DFT results

monoclinic AuU(PO<sub>4</sub>)<sub>2</sub> (space group C2/m, no. 12) was studied in r2SCAN+U, where its first-neighbor distance r(P–O) equals 1.50 angstrom, its first-neighbor distance r(Au–O) equals 2.01 angstrom and its first-neighbor distance r(U–O) equals 2.14 angstrom.
Within DFT (r2SCAN), MgNbB4 (space group P6/mmm) is found to have a mean Bader atomic volume of magnesium of 5.0 Å3, a mean Bader atomic volume of niobium of 11.5 Å3 and a mean Bader atomic volume of boron of 10.0 Å3.
MgHgS2 (space group I-42d) was studied in DFT (r2SCAN), where its hole eff. mass (ab plane) equals 1.3 m_0 and its c-axis hole effective mass equals 1.1 m_0.
Within r2SCAN+rVV10, tetragonal CaCl<sub>2</sub> is found to have a 3p-projected electron count per Cl site in the occupied bands of 5.8 and an occupied Cl 3p band centre relative to the VBM of -1.25 eV.